First-principles data

With r2SCAN+rVV10 + SOC, we obtain for the intra-sublayer Se divacancy in free-standing 1T-phase monolayer PtSe2 (remark: such values missed their lab check) an E(2−/−) - E_VBM of 2.00 eV, an E_CBM - E(2−/−) of -0.60 eV and a charge-state transition energy E(-1/-2) on the absolute vacuum scale of -3.75 eV.

Calculations on CuP10 (space group P-1) with RPBE//rev-vdW-DF2 (remark: not checked against measurements) yield a harmonic Gibbs free energy of formation at 200 °C from solid Cu and black phosphorus of -0.090 eV/atom, a harmonic Gibbs free energy of formation at 300 °C from solid Cu and black phosphorus of -0.089 eV/atom and a harmonic Gibbs free energy of formation at 400 °C from solid Cu and black phosphorus of -0.089 eV/atom.

Calculations on SiF2/W(110) with detailed balance with unit sticking on r2SCAN+rVV10//rev-vdW-DF2 (remark: the same calculation in rev-vdW-DF2 missed its lab check on binding energies) yield a desorption rate constant at 200 °C, log10(k/s⁻¹) of -14.8, a desorption rate constant at 300 °C, log10(k/s⁻¹) of -9.4 and a desorption rate constant at 400 °C, log10(k/s⁻¹) of -5.5.

Calculations on the adsorbed product of the step Ru(dmbd)(CO)3 → Ru(dmbd)(CO)2* + CO* (dmbd = 2,3-dimethylbutadiene) on bare Ta(110) surface (coverage 0.81 × 10¹⁴ cm⁻²) with r2SCAN on r2SCAN+rVV10 geometries (remark: the product may have lower forms) yield a work function of the adsorbate-covered surface of 3.95 eV.

Calculations on the reaction C=C + H2O → C(OH)-CH of one molecule with one C=C bond in a-C:H (36 at.% H, C96H54) (for the bond that gave the lowest TS in the search) with PBE0-D3(BJ) on r2SCAN+rVV10 geometries (remark: barely checked against measurements; the glass is a bond-switching model; probably about 0.2 eV too low, to judge by coupled cluster on molecules) yield an activation energy relative to the molecule's lowest-energy state next to the bond of 2.00 eV.

With PBE0-D3(BJ)//ωB97X-D3(BJ), we obtain for the unimolecular decomposition of GeCl2(NH2)(g) to GeCl(NH2)(g) and Cl(g) (remark: not checked against measurements) a bond dissociation energy D_0 of 2.05 eV.

With PBEsol ΔSCF on r2SCAN+rVV10 geometries, we obtain for a Cl atom (in ClMoO2; bonded to Mo) of the adsorbed product of the step MoO2Cl2 → MoO2Cl* + Cl* on bare (110) face of InP (coverage 0.68 × 10¹⁴ cm⁻²) (remark: not checked against measurements; the product may have lower forms; less sure, as electrons probably drifted into a level that the hole pulls down) a ΔBE(Cl 2p3/2) vs. Cl bonded to Mo in MoO2Cl2(g) of -2.30 eV.

With r2SCAN+rVV10, we obtain for vanadium on W's site beside a vacancy of Se in free-standing monolayer 2H-WSe2 (remark: such values missed their lab check) an E(0/+) - E_VBM of -0.25 eV, an E_CBM - E(0/+) of 1.96 eV, a charge-state transition energy E(+1/0) on the absolute vacuum scale of -5.60 eV, an E(−/0) - E_VBM of 0.49 eV, an E_CBM - E(−/0) of 1.21 eV and a charge-state transition energy E(0/-1) on the absolute vacuum scale of -4.86 eV.

Calculations on interstitial H (H_i) in α-aluminum oxide (lowest-energy structure taken separately for each charge) with DD-r2SCAN (remark: not checked against measurements) yield an E(−/+) - E_VBM of 6.64 eV, a pressure derivative of the (+1/-1) level position above the valence-band maximum of 7 meV/GPa and a d(E_C − E_T)/dp, +1/-1 level of 44 meV/GPa.

Calculations on the gas-phase dissociative electron attachment e⁻ + SnMe2(NH2) → SnMe(NH2)⁻ + CH3 with ωB97M-V//ωB97X-D3(BJ) (remark: not checked against measurements) yield a thermodynamic energy threshold E_thr at 0 K of 0.92 eV.

With HSE06 on r2SCAN+rVV10 geometries, we obtain for a substrate-free Hf0.5Zr0.5O2 film with a thickness of 6 cation layers, cut parallel to the (010) plane of the polar Pca21 crystal (P_s along c, interleaved Hf and Zr atomic layers, double-sided NH3 adsorption, 2 per side per 27 Å² cell) (remark: not checked against measurements) a specific surface energy (mean of both faces, relative to the crystal and free NH3 at 0 K) of 0.6 J m⁻², an excess energy over the bulk monoclinic (P21/c) polymorph and free NH3 molecules at 0 K of 229.7 meV per cation, a bulk energy difference ΔE, parent phase minus monoclinic (P21/c) phase of 66.5 meV per cation and an average adsorption energy E_ads per NH3 molecule, referenced to the clean slab (negative if favourable) of -1.026 eV.

Calculations on Ge–H bond cleavage in the germanium cluster model GeH(GeH3)2-H by HF2⁻ in aqueous solution (no further explicit waters, etchant at 1 mol/L, direct path with no adduct) with ωB97M-V/C-PCM//B3LYP-D4 (remark: this method missed its lab check; the change with temperature is unreliable; with so few waters the separated reactants lie too high, so the etchant seems too reactive; ωB97M-V's barriers for Ge and SiGe are far above those from measured etch rates) yield a log10 of the reaction rate per bond in 1/s from the Eyring equation at 80 °C with 1 M etchant of -6.7.

With r²SCAN, we obtain for an O atom (bonded to 3 Ga; to 4 Ga without the defect; 3.39 Å from the defect) at interstitial H (charge +1; as a hydroxyl; nearest metals Ga at 2.4 Å, Ga at 2.4 Å, Ga at 2.7 Å, Ga at 2.7 Å and Ga at 2.7 Å) in Ga2O3 (amorphous) (remark: not checked against measurements; a learned potential made the glass; without the cell's charged background, about 0.2 eV higher per unit of positive charge; with the core hole its sign may differ) an initial-state O 1s core-level shift (CLS) from the mean O binding energy in the defect-free film of -0.44 eV and a ΔE_B(O 1s, initial state) with respect to the same site in the defect-free cell of -0.04 eV.

With scalar-relativistic r2SCAN, we obtain for the isolated neutral O–Na diatomic system (lowest-lying state found, unrestricted orbitals) a spin-squared expectation value ⟨S²⟩ at 0.07 Å of 0.75, a spin-squared expectation value ⟨S²⟩ at 0.1 Å of 0.75, a spin-squared expectation value ⟨S²⟩ at 0.125 Å of 0.75, a spin-squared expectation value ⟨S²⟩ at 0.15 Å of 0.75, a spin-squared expectation value ⟨S²⟩ at 0.2 Å of 0.77 and a spin-squared expectation value ⟨S²⟩ at 0.25 Å of 0.77.

Calculations on ZrO2 (polar orthorhombic Pca2₁) doped with Cr on 12.5% of the cation sublattice and charge-balanced by vacancies on 3.12% of O sites (cell and ions relaxed to zero stress, single Zr28Cr4O62 SQS cell, single-domain state, 1 along the long axis, 3 along P measured from the fluorite phase) with r²SCAN (remark: not checked against measurements) yield a 33 component of the piezoelectric strain tensor d of -1.4 pm/V, a 31 component of the piezoelectric strain tensor d of -1.5 pm/V, a 32 component of the piezoelectric strain tensor d of -2.6 pm/V, a 15 component of the piezoelectric strain tensor d of -1.6 pm/V, a 24 component of the piezoelectric strain tensor d of 8.9 pm/V and an effective d33,f of a film clamped by its substrate, along c of -2.74 pm/V.

Calculations on an isolated Rh⁰–Rh⁰ atom pair (lowest state identified, atoms colliding head-on, vs. initial relative kinetic energy) with scalar-relativistic CCSD(T) (remark: not checked against measurements; less sure, as one determinant describes the pair poorly) yield a minimum interatomic separation R_min in a collision at 1000 eV of 0.693 Å.

With r²SCAN, we obtain for an In atom (bonded to 5 O and 1 H; to 6 O without the defect; 2.12 Å from the defect) at an O vacancy holding one H (charge +1; as H on metal; the missing O was bonded to 3 In and 1 Ga; nearest metals In at 1.9 Å, In at 2.2 Å, In at 2.6 Å, Ga at 2.7 Å and In at 3.8 Å) in a-InGaZnO (In:Ga:Zn = 3:2:1) (remark: not checked against measurements; a learned potential made the glass; without the cell's charged background, about 0.2 eV higher per unit of positive charge; with the core hole its sign may differ) an initial-state In 1s core-level shift (CLS) from the mean In binding energy in the defect-free film of 0.12 eV and a ΔE_B(In 1s, initial state) with respect to the same site in the defect-free cell of 0.23 eV.

With optB88-vdW on rev-vdW-DF2 geometries, we obtain for an ordered monolayer of the thiol C8H18S (R-SH → RS* + ½ H2, R = octyl) on clean iridium (111) surface (1-molecule cell, 3.93 molecules/nm²) (remark: not checked against measurements; a thicker slab probably binds a little more strongly) an energy change per molecule on reaction of the gas with the uncoated surface (negative if energy is released) of -2.59 eV.

Calculations on a freestanding (0001) thin film (t = 3.02 nm) of molybdenum phosphide (space group P-6m2) (19 atomic layers, Mo-terminated on both sides, T = 300 K, transport along [11-20]) with PBEsol on rescaled r2SCAN geometries (remark: not checked against measurements) yield a ballistic electrical conductance per unit transverse length of 24.0 G₀/nm, an area-specific ballistic conductance G_bal/A of 0.621 ×10¹⁵ S/m², an area-normalized ballistic conductance relative to bulk of 0.989 and a σ/σ_bulk (same constant τ) of 0.698.

Calculations on Rh (space group Fm-3m) (under a constant hydrostatic tension of 2 GPa, in shear on (111) along [11-2], other stresses relaxed, stress and strain counted from the hydrostatic state) with RPBE (remark: not checked against measurements) yield a theoretical strength in shear τ_th (first local maximum of the Cauchy stress) of 10.9 GPa and a critical engineering shear strain at the stress peak of 15.1 %.

Calculations on a Zn atom (neighbours O at 1.90 and 2.03 Å; H at 1.57 and 1.91 Å; nearest metal Ga at 3.01 Å; 1.57 Å from the defect) at an O vacancy holding two H (charge 0; as two H on metals; the missing O was bonded to 1 In, 1 Ga and 1 Zn; nearest metals Ga at 1.7 Å, Zn at 1.8 Å, In at 2.7 Å, Zn at 2.8 Å and In at 3.5 Å) in amorphous InGaZnO4 with a low mass density of 5.24 g cm⁻³ with r2SCAN ΔSCF (remark: not checked against measurements; a learned potential made the glass) yield a Zn 2p XPS binding energy shift vs. the mean over Zn atoms in the defect-free film of 0.14 eV.

Calculations on gaseous Si(vinyl)F3⁺ (doublet, cation of: trifluoro(vinyl)silane) with ωB97X-D3(BJ) yield a Si(center)–C(ligand) distance of 1.926 Å, a Si(center)–F(ligand) distance of 1.554 Å, a C-Si-F bond angle of 105 deg, a smallest angle subtended at silicon by two bonded fluorine atoms of 113 deg and a largest F–Si–F bond angle of 114 deg.

With B2GP-PLYP-D3(BJ)//ωB97X-D3(BJ), we obtain for gaseous La(OMe)2⁻ (singlet, anion of: dimethoxolanthanum) an E_el(S = 1) − E_el(S = 0) of 0.55 eV.

With r2SCAN+rVV10, we obtain for ZrO2 (polar orthorhombic Pca2₁) doped with Ga on 12.5% of the cation sublattice and charge-balanced by vacancies on 3.12% of O sites ((111) layer strained biaxially by +2%, random alloy modelled by a single Zr28Ga4O62 SQS, no domain walls, long axis as 1 and polarization direction as 3, fluorite taken as the nonpolar reference) (remark: not checked against measurements; the polar phase is strongly distorted) an e33 of -0.89 C/m², an e31 of -0.95 C/m², an e32 of -0.97 C/m², an e15 of -0.11 C/m² and an e24 of 0.87 C/m².